With r²SCAN, we obtain for Si substituting for P (site 3 of 4) in Ga2Al5P4As3 (R3m) (1 in 16) a ΔE_sub of 2.73 eV. With SevenNet-0 (machine-learned potential), we obtain for Co(Fe) in Mn3FeAl4 intermetallic (P4/mmm, #123) (site fraction 1/4) (remark: doubtful: it relaxed to a cell whose proportions differ from the given one's by over 8%) a ΔE_sub of -0.70 eV. Calculations on Sn substituting for Ta (site 2 of 3) in Ta6Mo (I4/mmm) (1 in 30) with PBEsol yield a ΔE_sub of -0.13 eV. Calculations on Sb(N) in β-TaNO (site fraction 1/16) with r²SCAN (remark: doubtful: the cell isn't fully relaxed) yield a ΔE_sub of 9.73 eV. Calculations on S(Se) (next to 3 As) in Sn2As2Se5 (P-3m1, #164) (site fraction 1/20) with LDA (remark: doubtful: it includes the strain energy of another functional's geometry) yield a ΔE_sub of 0.09 eV. Calculations on Ti(Ta) (site 2 of 4) in Ta7Mo intermetallic (P2/m, #10) (site fraction 1/28) with r2SCAN+SOC yield a ΔE_sub of 0.11 eV. Calculations on Zn substituting for Cd in Na2CdSTe (P3m1) (1 in 9) with r2SCAN+D4 yield a ΔE_sub of 0.03 eV. With PET-OMat-S (machine-learned potential), we obtain for S(Te) (4-fold site) in V4AgTe8 (vanadium silver telluride) (I-4m2, #119) (site fraction 1/16) a ΔE_sub of -0.27 eV. With PBEsol, we obtain for Ba(La) in LaRuSi2 (lanthanum ruthenium silicide) (P2_1/m, #11) (site fraction 1/8) a ΔE_sub of 1.59 eV. With r²SCAN, we obtain for Ta(Y) (next to 12 Si) in Y2RhSi3 (yttrium rhodium silicide) (P6_3/mmc, #194) (site fraction 1/8) a ΔE_sub of 2.89 eV. Calculations on I substituting for S (6-fold site) in Nb6SnS8 (P-3) (1 in 16) with PBEsol yield a ΔE_sub of 3.52 eV. Calculations on Cl substituting for B in YPt6B2 (P-31m) (1 in 6) with PET-OMAD-S (machine-learned potential) yield a ΔE_sub of 1.35 eV. With PBEsol, we obtain for S substituting for P (next to 2 Al and 2 In) in In4Al2N3P3 (Cm) (1 in 9) a ΔE_sub of -1.32 eV. Calculations on P(Se) (site 2 of 2) in ZrSe2 (zirconium selenide) (P6_3/mmc, #194) (site fraction 1/24) with r2SCAN+D3(BJ)-ATM yield a ΔE_sub of 1.57 eV. With GAM, we obtain for P(Mg) in cubic MgO2 (site fraction 1/8) a ΔE_sub of 4.30 eV. With HSE06, we obtain for Br(Te) in Ti5Te4 (titanium telluride) (I4/m, #87) (site fraction 1/12) (remark: doubtful: it includes the strain energy of another functional's geometry) a ΔE_sub of 0.66 eV. Calculations on Pd-site vanadium in MoSi2-type PdTi2 (site fraction 1/9) with PET-OMat-S (machine-learned potential) yield a ΔE_sub of 1.61 eV. Calculations on Ga(S) (site 3 of 8) in AsS2 (P2_1, #4) (site fraction 1/16) with PET-OMat-S (machine-learned potential) (remark: doubtful: it includes the strain energy of another functional's geometry) yield a ΔE_sub of 0.33 eV. With r2SCAN+SOC, we obtain for As(Sb) (site 5 of 5) in AlGa5PSb5 (P1, #1) (site fraction 1/10) (remark: doubtful: it includes the strain energy of another functional's geometry) a ΔE_sub of -0.58 eV. With r²SCAN, we obtain for I(S) (next to 3 Ge) in SnGe6S3Te4 (Cm, #8) (site fraction 1/6) (remark: doubtful: it includes the strain energy of another functional's geometry) a ΔE_sub of 0.85 eV. With SCAN, we obtain for Sb(S) in Al2Na2SSe3 (C2, #5) (site fraction 1/6) (remark: doubtful: it includes the strain energy of another functional's geometry) a ΔE_sub of 3.58 eV. With PET-OMat-S (machine-learned potential), we obtain for Ge(Sn) in Mg6GaSn intermetallic (P4/mmm, #123) (site fraction 1/8) a ΔE_sub of 0.19 eV. With r²SCAN, we obtain for Sn(Mg) (8-fold site) in Mg4Ag3Ga intermetallic (P4/mmm, #123) (site fraction 1/16) (remark: doubtful) a ΔE_sub of 0.71 eV. Calculations on Pb(Ge) in AlMo4GeC2 (P-6m2, #187) (site fraction 1/4) with LDA (remark: doubtful: it includes the strain energy of another functional's geometry) yield a ΔE_sub of 1.63 eV. Calculations on In(Al) in CaMgPt2Al2 intermetallic (P-3m1, #164) (site fraction 1/12) with BEEF-vdW yield a ΔE_sub of 0.57 eV. Calculations on Sb substituting for Se (6-fold site) in CsCuZrSe3 (Cmcm) (1 in 18) with LDA (remark: doubtful: it includes the strain energy of another functional's geometry) yield a ΔE_sub of 2.34 eV. Calculations on Cd substituting for Ag in Au3AgSn3 (R-3) (1 in 4) with SCAN+rVV10 (remark: doubtful: it includes the strain energy of another functional's geometry) yield a ΔE_sub of -0.13 eV. With PBEsol, we obtain for N substituting for O in YbBi2O4I (P4/mmm) (1 in 16) (remark: doubtful: two programs disagree under PBEsol) a ΔE_sub of 4.54 eV. With r2SCAN+D3(BJ), we obtain for As substituting for S in Cd3SSe2 (Cc) (1 in 6) (remark: doubtful: it includes the strain energy of another functional's geometry) a ΔE_sub of 2.58 eV. Calculations on Cr(Ge) in Y5Ge3 (yttrium germanide) (P6_3/mcm, #193) (site fraction 1/12) with PET-OMat-S (machine-learned potential) yield a ΔE_sub of 3.71 eV. Calculations on Br substituting for I (site 1 of 2) in KScTl2I6 (R3) (1 in 18) with SevenNet-l3i5 (machine-learned potential) yield a ΔE_sub of -0.57 eV. With r²SCAN, we obtain for S substituting for P (site 1 of 2) in Al3P2Sb (P3m1) (1 in 18) (remark: doubtful) a ΔE_sub of 0.36 eV.